First-principles data

Crystal & System & Theory & Result \\
\hline
an isolated pair of neutral Na and Nb atoms & lowest electronic state found, spin-unrestricted & scalar-relativistic r²SCAN & ⟨S²⟩ at 1.8 Å 6.27; ⟨S²⟩ at 2 Å 12; ⟨S²⟩ at 2.2 Å 12; ⟨S²⟩ at 2.4 Å 12; ⟨S²⟩ at 2.6 Å 6.25 \\
isolated system of one neutral zinc atom and one neutral bismuth atom & spin-polarized (unrestricted), lowest state found & scalar-relativistic r²SCAN & ⟨S²⟩ at 2.4 Å 3.76; ⟨S²⟩ at 2.6 Å 3.77; ⟨S²⟩ at 2.8 Å 3.77 \\
isolated system of one neutral boron atom and one neutral rubidium atom & spin-polarized (unrestricted), lowest state found & scalar-relativistic r²SCAN & ⟨S²⟩ at 0.125 Å 6.00; ⟨S²⟩ at 0.15 Å 6.00; ⟨S²⟩ at 0.2 Å 6.00; ⟨S²⟩ at 0.25 Å 6.00; ⟨S²⟩ at 0.3 Å 2.01; ⟨S²⟩ at 0.35 Å 2.00 \\
isolated system of one neutral molybdenum atom and one neutral indium atom & spin-polarized (unrestricted), lowest state found & scalar-relativistic r²SCAN & ⟨S²⟩ at 1.4 Å 0.78; ⟨S²⟩ at 1.5 Å 3.86; ⟨S²⟩ at 1.6 Å 3.85; ⟨S²⟩ at 1.8 Å 3.90; ⟨S²⟩ at 2 Å 8.90; ⟨S²⟩ at 2.2 Å 9.00 \\
isolated system of one neutral krypton atom and one neutral technetium atom & spin-polarized (unrestricted), lowest state found & scalar-relativistic r²SCAN & ⟨S²⟩ at 0.7 Å 0.76; ⟨S²⟩ at 0.8 Å 0.75; ⟨S²⟩ at 0.9 Å 0.75; ⟨S²⟩ at 1 Å 3.76; ⟨S²⟩ at 1.1 Å 3.76; ⟨S²⟩ at 1.2 Å 0.76 \\
isolated system of one neutral argon atom and one neutral calcium atom & spin-polarized (unrestricted), lowest state found & scalar-relativistic r²SCAN & ⟨S²⟩ at 1.8 Å 0.00; ⟨S²⟩ at 2 Å 0.00; ⟨S²⟩ at 2.2 Å 0.00; ⟨S²⟩ at 2.4 Å 0.00; ⟨S²⟩ at 2.6 Å 0.00; ⟨S²⟩ at 2.8 Å 0.00 \\
isolated system of one neutral iron atom and one neutral nickel atom & spin-polarized (unrestricted), lowest state found & scalar-relativistic r²SCAN & ⟨S²⟩ at 2 Å 6.11 \\
isolated system of one neutral hydrogen atom and one neutral barium atom & spin-polarized (unrestricted), lowest state found & scalar-relativistic r²SCAN & ⟨S²⟩ at 1.2 Å 0.75; ⟨S²⟩ at 1.3 Å 0.75; ⟨S²⟩ at 1.4 Å 0.75; ⟨S²⟩ at 1.5 Å 0.75; ⟨S²⟩ at 1.6 Å 0.75; ⟨S²⟩ at 1.8 Å 0.75 \\
isolated system of one neutral boron atom and one neutral titanium atom & spin-polarized (unrestricted), lowest state found & scalar-relativistic r²SCAN & ⟨S²⟩ at 1.4 Å 0.75; ⟨S²⟩ at 1.5 Å 0.76; ⟨S²⟩ at 1.6 Å 0.77 \\
isolated system of one neutral helium atom and one neutral oxygen atom & spin-polarized (unrestricted), lowest state found & scalar-relativistic r²SCAN & ⟨S²⟩ at 0.05 Å 0.00; ⟨S²⟩ at 0.07 Å 0.00; ⟨S²⟩ at 0.1 Å 0.00; ⟨S²⟩ at 0.125 Å 0.00; ⟨S²⟩ at 0.15 Å 0.00; ⟨S²⟩ at 0.2 Å 0.00 \\
isolated system of one neutral cobalt atom and one neutral yttrium atom & spin-polarized (unrestricted), lowest state found & scalar-relativistic r²SCAN & ⟨S²⟩ at 1.2 Å 0.05; ⟨S²⟩ at 1.3 Å 0.18; ⟨S²⟩ at 1.4 Å 0.22; ⟨S²⟩ at 1.5 Å 0.20; ⟨S²⟩ at 1.6 Å 0.16; ⟨S²⟩ at 1.8 Å 0.00 \\
isolated system of one neutral sodium atom and one neutral phosphorus atom & spin-polarized (unrestricted), lowest state found & scalar-relativistic r²SCAN & ⟨S²⟩ at 0.1 Å 2.00; ⟨S²⟩ at 0.125 Å 2.00; ⟨S²⟩ at 0.15 Å 2.00; ⟨S²⟩ at 0.2 Å 0.00; ⟨S²⟩ at 0.25 Å 0.00; ⟨S²⟩ at 0.3 Å 0.00 \\
isolated system of one neutral sodium atom and one neutral lutetium atom & spin-polarized (unrestricted), lowest state found & scalar-relativistic r²SCAN & ⟨S²⟩ at 2 Å 2.10; ⟨S²⟩ at 2.2 Å 2.12; ⟨S²⟩ at 2.4 Å 2.14; ⟨S²⟩ at 2.6 Å 2.15; ⟨S²⟩ at 2.8 Å 2.10; ⟨S²⟩ at 3 Å 2.09 \\
isolated system of one neutral iron atom and one neutral cesium atom & spin-polarized (unrestricted), lowest state found & scalar-relativistic r²SCAN & ⟨S²⟩ at 2.2 Å 3.90; ⟨S²⟩ at 2.4 Å 3.91; ⟨S²⟩ at 2.6 Å 3.95 \\
isolated system of one neutral sulfur atom and one neutral selenium atom & spin-polarized (unrestricted), lowest state found & scalar-relativistic r²SCAN & ⟨S²⟩ at 0.2 Å 2.00; ⟨S²⟩ at 0.25 Å 2.00; ⟨S²⟩ at 0.3 Å 2.00; ⟨S²⟩ at 0.35 Å 6.01; ⟨S²⟩ at 0.4 Å 6.01; ⟨S²⟩ at 0.45 Å 6.01 \\
isolated system of one neutral magnesium atom and one neutral tellurium atom & spin-polarized (unrestricted), lowest state found & scalar-relativistic r²SCAN & ⟨S²⟩ at 0.2 Å 0.00; ⟨S²⟩ at 0.25 Å 0.00; ⟨S²⟩ at 0.3 Å 2.01; ⟨S²⟩ at 0.35 Å 2.00; ⟨S²⟩ at 0.45 Å 2.01; ⟨S²⟩ at 0.5 Å 2.01 \\
isolated system of one neutral potassium atom and one neutral germanium atom & spin-polarized (unrestricted), lowest state found & scalar-relativistic r²SCAN & ⟨S²⟩ at 0.5 Å 3.77; ⟨S²⟩ at 0.6 Å 3.76; ⟨S²⟩ at 0.7 Å 3.76; ⟨S²⟩ at 0.8 Å 3.76; ⟨S²⟩ at 0.9 Å 0.76; ⟨S²⟩ at 1 Å 0.76 \\
isolated system of one neutral aluminum atom and one neutral selenium atom & spin-polarized (unrestricted), lowest state found & scalar-relativistic r²SCAN & ⟨S²⟩ at 0.5 Å 0.75; ⟨S²⟩ at 0.7 Å 0.76; ⟨S²⟩ at 0.8 Å 0.76; ⟨S²⟩ at 0.9 Å 0.76; ⟨S²⟩ at 1 Å 0.76; ⟨S²⟩ at 1.1 Å 0.76 \\
isolated system of one neutral manganese atom and one neutral lutetium atom & spin-polarized (unrestricted), lowest state found & scalar-relativistic r²SCAN & ⟨S²⟩ at 1.3 Å 0.00; ⟨S²⟩ at 1.4 Å 0.00; ⟨S²⟩ at 1.5 Å 2.02; ⟨S²⟩ at 1.6 Å 2.04; ⟨S²⟩ at 1.8 Å 2.59; ⟨S²⟩ at 2 Å 6.32 \\
isolated system of one neutral aluminum atom and one neutral cadmium atom & spin-polarized (unrestricted), lowest state found & scalar-relativistic r²SCAN & ⟨S²⟩ at 1.1 Å 3.76; ⟨S²⟩ at 1.2 Å 3.76; ⟨S²⟩ at 1.3 Å 3.76; ⟨S²⟩ at 1.4 Å 3.76; ⟨S²⟩ at 1.5 Å 3.76; ⟨S²⟩ at 1.6 Å 0.76 \\
isolated system of one neutral neon atom and one neutral potassium atom & spin-polarized (unrestricted), lowest state found & scalar-relativistic r²SCAN & ⟨S²⟩ at 2.6 Å 0.75; ⟨S²⟩ at 2.8 Å 0.75; ⟨S²⟩ at 3 Å 0.75 \\
isolated system of one neutral bromine atom and one neutral silver atom & spin-polarized (unrestricted), lowest state found & scalar-relativistic r²SCAN & ⟨S²⟩ at 0.3 Å 0.00; ⟨S²⟩ at 0.35 Å 2.00; ⟨S²⟩ at 0.4 Å 1.00; ⟨S²⟩ at 0.45 Å 2.00; ⟨S²⟩ at 0.5 Å 2.00; ⟨S²⟩ at 0.6 Å 2.00 \\
isolated system of one neutral helium atom and one neutral fluorine atom & spin-polarized (unrestricted), lowest state found & scalar-relativistic r²SCAN & ⟨S²⟩ at 0.6 Å 0.75; ⟨S²⟩ at 0.7 Å 0.75; ⟨S²⟩ at 0.8 Å 0.75; ⟨S²⟩ at 0.9 Å 0.75; ⟨S²⟩ at 1 Å 0.75; ⟨S²⟩ at 1.1 Å 0.75 \\
isolated system of one neutral boron atom and one neutral gallium atom & spin-polarized (unrestricted), lowest state found & scalar-relativistic r²SCAN & ⟨S²⟩ at 0.8 Å 2.01; ⟨S²⟩ at 0.9 Å 2.01; ⟨S²⟩ at 1 Å 2.01; ⟨S²⟩ at 1.1 Å 2.01; ⟨S²⟩ at 1.2 Å 2.01; ⟨S²⟩ at 1.3 Å 2.07 \\
an isolated pair of neutral Ar and Zr atoms & lowest electronic state found, spin-unrestricted & scalar-relativistic r²SCAN & ⟨S²⟩ at 0.25 Å 2.06; ⟨S²⟩ at 0.3 Å 2.09; ⟨S²⟩ at 0.35 Å 2.39; ⟨S²⟩ at 0.4 Å 0.00; ⟨S²⟩ at 0.45 Å 0.00; ⟨S²⟩ at 0.5 Å 0.00 \\
isolated system of one neutral phosphorus atom and one neutral zirconium atom & spin-polarized (unrestricted), lowest state found & scalar-relativistic r²SCAN & ⟨S²⟩ at 0.2 Å 0.75; ⟨S²⟩ at 0.25 Å 0.75; ⟨S²⟩ at 0.3 Å 0.75; ⟨S²⟩ at 0.35 Å 0.75; ⟨S²⟩ at 0.4 Å 0.75; ⟨S²⟩ at 0.45 Å 0.75 \\
isolated system of one neutral rubidium atom and one neutral ruthenium atom & spin-polarized (unrestricted), lowest state found & scalar-relativistic r²SCAN & ⟨S²⟩ at 2.2 Å 3.76; ⟨S²⟩ at 2.4 Å 3.75; ⟨S²⟩ at 2.6 Å 3.82 \\
isolated system of one neutral vanadium atom and one neutral iodine atom & spin-polarized (unrestricted), lowest state found & scalar-relativistic r²SCAN & ⟨S²⟩ at 0.3 Å 1.00; ⟨S²⟩ at 0.35 Å 1.02; ⟨S²⟩ at 0.4 Å 2.00; ⟨S²⟩ at 0.45 Å 2.01; ⟨S²⟩ at 0.5 Å 2.01; ⟨S²⟩ at 0.6 Å 2.02 \\
isolated system of one neutral vanadium atom and one neutral tellurium atom & spin-polarized (unrestricted), lowest state found & scalar-relativistic r²SCAN & ⟨S²⟩ at 0.3 Å 1.76; ⟨S²⟩ at 0.35 Å 0.76; ⟨S²⟩ at 0.4 Å 0.75; ⟨S²⟩ at 0.45 Å 0.76; ⟨S²⟩ at 0.5 Å 0.76; ⟨S²⟩ at 0.6 Å 0.76 \\
isolated system of one neutral technetium atom and one neutral tellurium atom & spin-polarized (unrestricted), lowest state found & scalar-relativistic r²SCAN & ⟨S²⟩ at 0.35 Å 0.76; ⟨S²⟩ at 0.4 Å 3.77; ⟨S²⟩ at 0.45 Å 3.76; ⟨S²⟩ at 0.5 Å 8.76; ⟨S²⟩ at 0.6 Å 3.76; ⟨S²⟩ at 0.7 Å 0.76 \\
isolated system of one neutral fluorine atom and one neutral yttrium atom & spin-polarized (unrestricted), lowest state found & scalar-relativistic r²SCAN & ⟨S²⟩ at 1 Å 2.00; ⟨S²⟩ at 1.1 Å 0.00; ⟨S²⟩ at 1.2 Å 0.00; ⟨S²⟩ at 1.3 Å 0.00; ⟨S²⟩ at 1.4 Å 0.00; ⟨S²⟩ at 1.5 Å 0.00 \\
isolated system of one neutral helium atom and one neutral iridium atom & spin-polarized (unrestricted), lowest state found & scalar-relativistic r²SCAN & ⟨S²⟩ at 2.4 Å 3.75; ⟨S²⟩ at 2.6 Å 3.75; ⟨S²⟩ at 2.8 Å 3.75 \\